Calculated properties

We ran r2SCAN meta-GGA on P63mc 4H-SiC with 2.08% As occupancy of the Si sublattice (1.0×10²¹ cm⁻³) (charge-neutral periodic doping, quasicubic site bonded to 4 carbon atoms, cell fixed to the undoped r2SCAN lattice, dopant site symmetry 3m, no spin-orbit interaction) (remark: the same calculation in HSE06 missed its lab check; another form is close in energy, and other methods may prefer it) and found that its optical effective mass for E ∥ c (pure host, rigid bands, equal electron count) is 0.613 m0 and its in-plane (⊥ c) electron optical mass for the rigid-band host at equal carrier concentration is 0.374 m0.
We ran HSE06+D3(BJ)//r2SCAN+rVV10 on Ni4 cluster adsorbed on clean AlN(10-10) (most stable configuration found, no reaction with the surface) (remark: the same calculation in r2SCAN+rVV10 missed its lab check; the flat form isn't level) and found that its Eb = [n E_adatom/slab − E_cluster/slab − (n − 1) E_slab]/n is 0.53 eV, its binding energy per atom relative to free atoms (positive = bound) is 3.02 eV and its dissociation energy into adsorbed 2-atom and 2-atom clusters is -0.01 eV.
We ran r2SCAN+rVV10 on In_5 on single-layer MoS2 (most stable configuration found, no reaction with the surface) (remark: this method missed its lab check; a larger cell may hold a lower, longer shape; the program warned about an electronic state) and found that its Eb = [n E_adatom/slab − E_cluster/slab − (n − 1) E_slab]/n is 0.48 eV, its energy required to detach a single atom from the cluster onto the bare surface as an isolated adatom is 0.57 eV, its binding energy per atom relative to free atoms (positive = bound) is 1.82 eV and its dissociation energy into adsorbed 3-atom and 2-atom clusters is 1.46 eV.
We ran ωB97M-V//ωB97X-D3(BJ) on the gas-phase dissociation n-C3F7OCF=CF2⁺ → CF2CFOCF2CF2⁺ (rearranged) + CF3 (parent molecule: perfluoro(propyl vinyl ether)) (remark: not checked against measurements) and found that its 0 K dissociation energy is 2.62 eV.
When thermal Ru ALD on Ru(0001) using Ru(C6H6)(TMM) followed by N2O (doses: 10 Pa for 2 s then 100 Pa for 10 s, with 5 s purges, tmm: trimethylenemethane) is calculated with a mean-field microkinetic model on rev-vdW-DF2 (worse than guessing on published processes) (remark: this model missed its lab check; the model has no sink for the precursor's carbon, so any that stays limits growth; rests on which adsorbates are assumed to crowd each other; the precursor may go on decomposing, so the real window may end far lower; the film may be impure), the ALD window lower temperature limit, 50–400 °C scan is 300 °C.
We ran DFT (PBEsol) on ZrO2 in the tetragonal P42/nmc phase with 12.5% aluminum and 6.25% tungsten substitution on the cation sublattice (fully relaxed Zr26Al4W2O64 supercell, one special quasi-random structure) (remark: the same calculation in r2SCAN+rVV10 missed its lab check; the tetragonal cell is distorted, and is tetragonal only on average) and found that its mean strain-clamped static permittivity, electronic plus ionic is 33.1, its minimum principal value of the static relative permittivity tensor at fixed strain is 20.6, its intermediate principal component of the static permittivity tensor (clamped) is 31.6 and its highest principal component of the static clamped-strain permittivity is 47.1.
When SrNiIn4 (space group Cmcm) (r²SCAN meta-GGA geometry, axes labelled b, c, a from longest to shortest) is calculated with DFT (PBEsol), the ballistic-limit conductance per cross-sectional area, current crossing the (001) plane is 0.442 ×10¹⁵ S/m², the ballistic-limit conductance per cross-sectional area, current crossing the (100) plane is 0.557 ×10¹⁵ S/m², the ballistic-limit conductance per cross-sectional area, current crossing the (010) plane is 0.369 ×10¹⁵ S/m², the ballistic-limit conductance per cross-sectional area, current crossing the (110) plane is 0.551 ×10¹⁵ S/m², the ballistic-limit conductance per cross-sectional area, current crossing the (101) plane is 0.529 ×10¹⁵ S/m² and the ballistic-limit conductance per cross-sectional area, current crossing the (011) plane is 0.444 ×10¹⁵ S/m².
When an isolated neutral Zn–Se atom pair (head-on approach along the lowest potential curve found, at the stated c.m. energy) is calculated with scalar-relativistic CCSD(T) (remark: not checked against measurements), the closest-approach distance at 1000 eV is 0.582 Å and the closest-approach distance at 3000 eV is 0.4046 Å.
When SiBr3CH3* dissociation into SiBr2CH3* and Br* on the Si-terminated C49-TiSi2(021) surface (a < c < b) is calculated with optB88-vdW//rev-vdW-DF2 (remark: not checked against measurements), the reaction energy E_rxn, non-interacting separate adsorbates is -1.18 eV.
When the aqueous cleavage of the Y-O bond of Y(OH)2(H2O)-OSi(OH)3 (a cluster model of a silicate of Y) by acid hydrolysis with H3O⁺ (3 extra explicit H2O, [etchant] = 1 M, hydrolysis pathway) is calculated with LC-ωPBE-D3(BJ)/SMD//B3LYP-D4 (remark: this method missed its lab check; the metal has fewer neighbors than in many solids, so may react far more easily than its film; the metal may hold too few waters; ωB97M-V's barriers on metals are below measured ones; forms with a further bridge, which can be much lower, were left out), the Gibbs energy of activation at 25 °C taken as the largest increase from the reactants or any preceding minimum is 34.3 kJ mol⁻¹ and the log10 of the per-bond transition state theory rate in s⁻¹ at 25 °C in 1 M etchant is 6.8.
When LiPt (space group P-6m2) is calculated with r2SCAN + SOC + Boltzmann transport (remark: the same calculation in r2SCAN missed its lab check), the electrical resistivity due to phonon scattering at 673 K, current along a is 9.81 μΩ·cm, the c-axis phonon-limited resistivity at 673 K is 33.7 μΩ·cm and the phonon-limited electrical resistivity at 673 K, averaged over directions is 12.8 μΩ·cm.
We ran ωB97M-V//PBE0-D3(BJ) in PySCF on the gas-phase reaction RuCl2(CO)3 → RuCl2(CO)2 + CO (remark: not checked against measurements) and found that its enthalpy change for the reaction at 298 K is 123.8 kJ mol⁻¹.
We ran r2SCAN-D4//ωB97X-D3(BJ) on the gas-phase abstraction Ru(C6H6)(chd) + NH2 → Ru(cyclo[CH2CHCHCHCHCH])(C6H6) + NH3 (chd: 1,3-cyclohexadiene) (remark: the same calculation in ωB97M-V missed its lab check on activation energies) and found that its doublet TS enthalpy relative to isolated reactants (T = 298 K) is -10.7 kJ mol⁻¹.
When a P atom occupying a Si lattice site next to a H interstitial defect in 4H-SiC (space group P6_3mc) (Si k-site, spin moment 0 μB at q = +2, 1 μB at q = +1, not the ground-state structure at q = +1 but a metastable one) is calculated with HSE06 hybrid DFT (remark: one charge is never the lowest (negative U); it has rearranged away from the named sites; the pair isn't bound at some charges; such values missed their lab check), the reorganization energy in charge state +2, from the optimized geometry of charge state +1 is 0.81 eV.
When a Zn atom (bonded to 4 O; 3.85 Å from the defect) at interstitial H (charge -1; as a hydroxyl; nearest metals Zn at 2.3 Å, Zn at 2.4 Å, Zn at 2.5 Å, Zn at 2.7 Å and Zn at 2.9 Å) in non-crystalline In-Zn oxide of metal composition In:Zn = 1:3 is calculated with r2SCAN meta-GGA (remark: not checked against measurements; a learned potential made the glass; it may ionize in a larger cell; metals trap two of the electrons, and in HSE06 such forms are almost never as stable as charge +1; includes a lasting rearrangement of the glass; without the cell's charged background, about 0.2 eV higher per unit of positive charge; with the core hole its sign may differ), the initial-state Zn 1s binding energy relative to the average for zinc in the defect-free film is -0.35 eV and the initial-state Zn 1s core-level binding energy shift relative to the same atom in the defect-free structure is 0.02 eV.
When an isolated pair of neutral Sb and Ba atoms (lowest electronic state found, relative to the separate atoms) is calculated with scalar-relativistic MP2 (remark: not checked against measurements), the interaction energy ΔE_int at 0.45 Å is 5095.5 eV, the interaction energy ΔE_int at 0.5 Å is 3750.0 eV, the interaction energy ΔE_int at 0.6 Å is 2076.0 eV, the interaction energy ΔE_int at 0.7 Å is 1244.1 eV, the interaction energy ΔE_int at 0.8 Å is 793.8 eV and the interaction energy ΔE_int at 0.9 Å is 509.2 eV.
We ran r2SCAN meta-GGA on O-deficient site (V_O) with added H close to the a-HfO2/a-Al2O3 interface (a-Al2O3 side of interface 1, d = 0.1 Å) (remark: one site in one model; the passivant doesn't stay bonded at the defect; its depth differs with its charge; this method missed its lab check) and found that its d(O-H), q = +3 is 0.983 Å, its O-H stretch harmonic vibrational frequency in the +3 charge state is 3327 cm⁻¹, its anharmonic O-H stretch wavenumber, charge state +3 is 3037 cm⁻¹, its O-D stretch frequency in the harmonic approximation, charge state +3 is 2422 cm⁻¹ and its ν_anh(O-D), charge +3 is 2269 cm⁻¹.
When CH3C(CH2)CH2* → CH3C(CH)CH2* + H* on N/Ti-terminated TiN(100) is calculated with optB88-vdW//rev-vdW-DF2 (remark: not checked against measurements), the reaction energy E_rxn, non-interacting separate adsorbates is 1.69 eV.
When the reaction O-H* + Hf(MeCp)2Me2 → O-Hf(MeCp)Me2* + MeCpH (Hf(MeCp)2Me2 = dimethylbis(methylcyclopentadienyl)hafnium) on amorphous HfO2 surface bearing 6.7 OH groups per nm² (1.19 nm² surface unit cell) is calculated with rev-vdW-DF2//r2SCAN+rVV10 (remark: not checked against measurements; one patch of a glass that a learned potential made), the reaction energy from the separated reactants to the adsorbed products is -1.00 eV, the overall reaction energy, separated reactants to separated products is -0.34 eV and the ΔE_des (gaseous product) is 0.66 eV.
We ran optB88-vdW//rev-vdW-DF2 on the reaction of adsorbed cyclo[CH(O)CHCHCHCH] with adsorbed O to adsorbed cyclo[CCHCH(O)CHCH] and OH on W(110) (remark: the same calculation in rev-vdW-DF2 missed its lab check) and found that its activation barrier with respect to the separately adsorbed reactants is 1.67 eV.
We ran rev-vdW-DF2 on W3 supported on (2×1)-reconstructed Si0.5Ge0.5(100) with a single H bonded to each atom of every surface dimer (lowest energy found, reactions with the surface allowed) (remark: the same calculation in r2SCAN+rVV10 missed its lab check; an atom lies within the surface; it reacts with the surface, and a lower structure may well be missing) and found that its Eb = [n E_adatom/slab − E_cluster/slab − (n − 1) E_slab]/n is 1.40 eV, its E_form per atom (vs. bulk metal) is 2.36 eV and its binding energy per atom relative to free atoms (positive = bound) is 6.37 eV.
When the reaction O-H* + Mo(NMe2)4 → O-Mo(NMe2)3* + HNMe2 (Mo(NMe2)4 = tetrakis(dimethylamido)molybdenum) on amorphous MoO3 with 4.1 OH per nm² (a model of molybdenum's native oxide) (1.46 nm² cell) is calculated with rev-vdW-DF2//r2SCAN+rVV10 (remark: r2SCAN+rVV10 missed its lab check on barriers; a higher saddle may lie on the way; a structure isn't fully relaxed; an unconfirmed saddle; one patch of a glass that a learned potential made), the activation energy from the adsorbed state is 0.79 eV and the transition-state energy relative to the separated reactants is -2.37 eV.
When a Pb atom occupying an Y lattice site in cubic Y2O3 (space group Ia-3) (at the 8a Wyckoff position with 6 O nearest neighbours, average distance 2.28 Å) is calculated with DD-RSH-CAM (remark: this method missed its lab check), the highest stable defect charge state is 1 e.
When Al2O3 (space group R-3c) (corundum-type structure, in biaxial tension in (10-10), equal strains in the plane, free along its normal) is calculated with r2SCAN meta-GGA (remark: past the first instability in r2SCAN), the volumetric strain under a biaxial strain of 9.4% is 14.8 %, the volumetric strain under a biaxial strain of 9.8% is 15.4 %, the volumetric strain under a biaxial strain of 10% is 15.8 %, the volumetric strain under a biaxial strain of 10.2% is 16.2 %, the volumetric strain under a biaxial strain of 10.5% is 16.8 % and the volumetric strain under a biaxial strain of 11% is 18.0 %.